* AlGaPbBr6 (aluminum gallium lead bromide) in R3, #146, +0.5% [11-20] uniaxial strain: SevenNet-0+D3(BJ) (machine-learned potential) mean atomic volume 32.8 Å³ per atom